Computed values

compound; space group; system; theory; remark; result; expt.
CdHg2Zn2Se5; R3m; -; r2SCAN+rVV10; -; volume 26.1 Å³ per atom; -
Sc2InSe; R-3m; (11-20) surface, 5.4 Å film; HISS; -; density of states within about 0.2 eV of the Fermi level 0.520 states/eV per atom; -
LaZnRhGe₂; I-4m2; -; SG4; -; density of states within about 0.4 eV of the Fermi level 0.544 states/eV per atom; -
Ag₂SnTiS₄; Pmn2₁; Bi dopant on a Sn site (Bi_Sn), 1 in 4; DFT (PBEsol); -; "calculated widest gap near the Fermi level 0.490 eV; calculated gap between filled and empty levels 0.000 eV"; -
In₃AlP₂As₂; P3m1; neutral As monovacancy (V_As) (next to 4 In), 32-atom cell; HSE06 hybrid DFT; -; calculated gap between filled and empty levels 0.000 eV; -
Cu₂GaAlTe₄; I-42m; neutral Al monovacancy (V_Al), 32-atom cell, from the pure elements; r2SCAN+D4; doubtful; formation energy 2.10 eV; -
CoCuSn₄(11-20) slab; R-3m; 6.6 Å film; r2SCAN+rVV10; -; density of states within about 0.2 eV of the Fermi level 0.729 states/eV per atom; -
Mg₄AgIn₅(110) slab; P4/mmm; 6.8 Å film; r2SCAN meta-GGA; -; "mean distance to the nearest neighbour 3.068 Å; distance between the film's outermost nuclei 4.755 Å; shortest distance between two atoms 2.902 Å"; -
RbNbAsO5Cl; P4/nmm; Zr substituting for Nb, 1 in 4; HISS; -; "calculated widest gap near the Fermi level 3.673 eV; calculated gap between filled and empty levels 3.673 eV; net spin moment of the cell 1 μB; largest spin moment on one atom 0.473 μB"; -
SrNi₄Cu₈; I4/mmm; -; DFT-LDA; doubtful: it includes the strain energy of another functional's geometry; formation energy 0.01 eV per atom; -
CaGe₃(101) slab; I4/mmm; 12.6 Å film; DFT-LDA; doubtful: it includes the strain energy of another functional's geometry; surface energy 0.83 J/m²; -
Ti₄Cu₃O₁₂; Im-3; Hf dopant on a Ti site (Hf_Ti), 1 in 8; SOGGA11; -; density of states within about 0.4 eV of the Fermi level 0.334 states/eV per atom; -
cobalt phosphosulfide; Pca2₁; -; SevenNet-0 (machine-learned potential); -; lowest optical phonon at the zone centre (negative if imaginary) 133.1 cm⁻¹; -
Pb₂SnSSe₂; P-3m1; -; HSE06 hybrid DFT; doubtful; hole mass (harmonic mean over directions) 0.105 m_e; -
LaRu₂GeN; Cmcm; neutral Ru monovacancy (V_Ru), 30-atom cell; DFT (PBEsol); -; density of states within about 0.4 eV of the Fermi level 0.561 states/eV per atom; -
Bi2Te2Se; P21/m; -; LAK; doubtful: it includes the strain energy of another functional's geometry; formation energy -0.13 eV per atom; Bi2Te2Se (R-3m): formation enthalpy = -112 kJ/mol
Ba2SrIn; P4/mmm; -; DFT (PBEsol); -; "density of states within about 0.4 eV of the Fermi level 1.125 states/eV per atom; shear modulus (Hill average) 9.55 GPa; Young's modulus (Hill average) 23.56 GPa; elastic constant C11 27.86 GPa; elastic constant C12 8.02 GPa; elastic constant C13 11.37 GPa"; -
Co8Pt3; C2/m; -; PBEsol+DMFT; -; "largest lasting moment of a d shell in the paramagnet 1.109 μB; largest instantaneous moment of a d shell 1.740 μB; mass enhancement of the quasiparticles 2.776"; -
Ga₂AlNAs₂; Cm; -; DFT (PBEsol); -; volume 18.1 Å³ per atom; -
In₃GaAl₂N₆(100) slab; C2; 5.0 Å film; HSE06 hybrid DFT; -; surface energy 1.89 J/m²; -
Sc₃CuZn₃Si₂; P-62m; -; BEEF-vdW; -; density of states within about 0.2 eV of the Fermi level 0.296 states/eV per atom; -
molybdenum digermanide; P6₂22; -; optB86b-vdW; -; formation energy -0.12 eV per atom; -
Al2Ga4Te3S3; Cm; -; r2SCAN+D3(BJ); -; calculated band gap 1.78 eV; -
TiMo2Ga2; P4/mbm; (100) surface, 16.7 Å film; DFT-LDA; -; work function 4.57 eV; -
UAg2Tl2Se4; C2/m; -; DFT (PBEsol); -; "density of states within about 0.2 eV of the Fermi level 0.801 states/eV per atom; spin polarisation near the Fermi level 98.94 %; largest spin moment on one atom 1.896 μB"; -
Hf₂TiGeO₈; P2; neutral native Ti interstitial (Tiᵢ), 36-atom cell, from the pure elements; SCAN+rVV10; doubtful: it includes the strain energy of another functional's geometry; formation energy 0.55 eV; -
RbK₅As₂; P3m1; -; HSEsol; -; mean electron effective mass 0.14 electron masses; -
NbMnAs; P-62m; -; r2SCAN meta-GGA; not the ground state; "density of states within about 0.2 eV of the Fermi level 0.765 states/eV per atom; spin polarisation near the Fermi level -23.21 %; largest spin moment on one atom 3.479 μB"; -
Ba₂ZnCdO₂S₂; Cm; -; BLYP; doubtful; hole mass (harmonic mean over directions) 2.748 m_e; -
HgO; P3221; As substituting for O, 1 in 12; r2SCAN+D3(BJ); -; "net spin moment of the cell 1 μB; largest spin moment on one atom 0.332 μB"; -
La8As4PSe3; R-3m; K substituting for La (next to 3 As and 3 Se), 1 in 16; mBEEF; doubtful: it includes the strain energy of another functional's geometry; substitution energy 1.53 eV; -
Rh₃Co₃Ru₂; P2/m; -; r2SCAN meta-GGA; -; "density 10.99 g/cm³; mean distance to the nearest neighbour 2.601 Å; lattice constant a 4.546 Å; lattice constant b 2.658 Å; lattice constant c 8.770 Å; β of the conventional cell 101.4 °"; -